Q: What does LDA on r2SCAN+rVV10 geometries give for a free-standing (001) film of 6 cation layers cut from polar orthorhombic (Pca21) HfO2 (polar axis c, with 1 H2O taken up on each face per 26 Å² cell, faces named by its polarization as cut) (remark: not checked against measurements; the film left that phase as it relaxed, and what it became depends on the search)?
A: The slab energy in excess of the bulk crystal and free H₂O at 0 K, divided by the total area of both surfaces is 0.414 J/m2 and the excess energy over the bulk monoclinic (P21/c) polymorph and free H₂O molecules at 0 K is 161.3 meV per cation.

Task: estimate the one-shot HSE06 on r2SCAN+rVV10 orbitals and geometries result for a free-standing (001) slab of polar orthorhombic (Pca21) Hf₀.₅Zr₀.₅O₂ with 6 cation layers (polar axis: c, cation order: alternating Hf/Zr planes, HCl uptake per face: 1 per 26 Å² cell, face labels: by as-cut polarization) (remark: not checked against measurements; the film left that phase as it relaxed, and what it became depends on the search).
Answer: slab energy in excess of the bulk crystal and free HCl at 0 K, divided by the total area of both surfaces 0.238 J/m2 and excess energy over the bulk monoclinic (P21/c) polymorph and free HCl molecules at 0 K 132.2 meV per cation

Q: What does one-shot HSE06 on r2SCAN+rVV10 orbitals and geometries give for a free-standing (101) slab of polar orthorhombic (Pca21) ZrO₂ with 8 cation layers (polar axis [001], clean surfaces, cell relaxed in plane, unrelaxed areas, surfaces named by the polarization before relaxation) (remark: not checked against measurements; the film left that phase as it relaxed, and what it became depends on the search)?
A: The surface excess energy per unit area relative to the parent crystal, averaged over both sides is 1.521 J/m2.

Q: What does r2SCAN+rVV10 give for a freestanding (0001)-oriented film of wurtzite GaN (P63mc, 6 cation layers thick) (2 by 2 cell, the positive face taking up 2 F⁻ and the negative face the same number of H⁺ for every 35 Å²) (remark: not checked against measurements; unsure, as the film's gap is nearly or fully closed in r2SCAN+rVV10; includes the effect of the field from its faces' net charge)?
A: The slab energy in excess of the bulk crystal and free HF at 0 K, divided by the total area of both surfaces is 1.122 J/m2, the ΔE vs. bulk WZ (P63mc) + free HF at 0 K is 205.0 meV per cation and the E(products) − E(reactants) per pair of charges put on the faces when the bare slab takes up HF is -5.228 eV.